monoclinic Bi(IO3)3 in P2_1/c, no. 14 by r2SCAN -> formation energy -0.52 eV/atom
trigonal ScZr3C3Cl2 in P3m1, no. 156 by r2SCAN -> formation energy -1.43 eV/atom